First-principles data

Q: What does MACE-MPA-0 (machine-learned potential) give for the Pt-Zn-Ni compound Pt₃Zn₂Ni (C2/m)?
A: The cell volume per atom is 14.2 Å^3/atom.